Calculated properties

According to r2SCAN, Ta₂C (tantalum hemicarbide) (space group P-3m1, no. 164) has an average Bader atomic charge, Ta of 0.97 e and an average Bader atomic charge, C of -1.94 e. At the r2SCAN+rVV10 level, polar orthorhombic (Pca21) ZrO₂ with Ba on 3.12% of the cation sites and Ta on 6.25% of the cation sites (cell and ions relaxed to zero stress, single Zr₂₉Ta₂BaO₆₄ SQS cell) shows a mean qB(Ta) of 3.04 e, a mean qB(Zr) of 2.69 e, a mean qB(Ba) of 1.54 e and a mean qB(O) of -1.34 e. According to r2SCAN+rVV10, Ta,N-codoped polar orthorhombic ZrO₂ (Pca2₁) with Ta on 12.5% of cation sites and N on 6.25% of anion sites (cell and ions relaxed to zero stress, single Zr₂₈Ta₄O₆₀N₄ SQS cell) has a mean qB(Ta) of 2.94 e, a mean qB(Zr) of 2.68 e, a mean qB(O) of -1.34 e and a mean qB(N) of -1.62 e. At the r2SCAN+rVV10 level, Ta,N-codoped polar orthorhombic ZrO₂ (Pca2₁) with Ta on 6.25% of cation sites and N on 3.12% of anion sites (cell and ions relaxed to zero stress, single Zr₃₀Ta₂O₆₂N₂ SQS cell) shows a mean qB(Ta) of 2.95 e, a mean qB(Zr) of 2.68 e, a mean qB(O) of -1.34 e and a mean qB(N) of -1.63 e.